Calculated properties

Formula	Case	Theory	Remark	Base-10 logarithm of the relative uptake rate on bare silicon versus SiO2 at 400 °C	Base-10 logarithm of the relative uptake rate on bare silicon versus SiO2 at 500 °C
bare Si(100), with buckled dimers (p(2×2)) versus amorphous SiO2 with 4.1 OH per nm²	initial uptake of Ge2H6 with no inhibitor, precursor at 10 Pa	transition-state theory on optB88-vdW//r2SCAN+rVV10 (no better than guessing on published processes)	r2SCAN+rVV10 missed its lab check on sticking probabilities; first steps on ideal surfaces, not a film's selectivity; one patch of a glass that a learned potential made; the slab has a lower form; this approach missed its lab check on selectivity	11.4	9.9